First-principles data

According to rigid-ion Morse (force field), the (100) facet of ferroelectric orthorhombic O2Zr (10.6 Å thick) has a specific surface energy of 2.06 J m⁻². In experiments on O2Zr (monoclinic, P21/c), the mean surface energy is 3.4 J/m² (surface enthalpy, anhydrous surface, averaged over facets, calorimetry on nanoparticles).
According to LDA, monoclinic Fe2MnNi7Pd2 (space group Pm) (remark: doubtful: it includes the strain energy of another functional's geometry) has an E_f of 0.03 eV/atom.